Simulation summary

HSE06 hybrid DFT predicts that rhombohedral Bi3InO6 (No. 148) has an electronic permittivity of 4.96, a refractive index of 2.23, a birefringence of 0.084, a reflectance below the gap of 0.145 and an electronic polarisability of 22.5 Å³ per formula unit. r2SCAN meta-GGA gives ZnCrO4 (Cmcm) an electronic permittivity of 4.42, an ionic permittivity of 5.70, a refractive index of 2.10, a birefringence of 0.210, a reflectance below the gap of 0.126 and an electronic polarisability of 9.10 Å³ per formula unit. HSE06 hybrid DFT predicts that SrAu2(SO4)4 (Fddd) has an electronic permittivity of 2.75, a refractive index of 1.66, a birefringence of 0.348, a reflectance below the gap of 0.061 and an electronic polarisability of 32.7 Å³ per formula unit. HSE06 hybrid DFT predicts that cubic AuBa2O6Sc (No. 225) has an electronic permittivity of 5.36, a refractive index of 2.31, a birefringence of 0.000, a reflectance below the gap of 0.157 and an electronic polarisability of 19.4 Å³ per formula unit.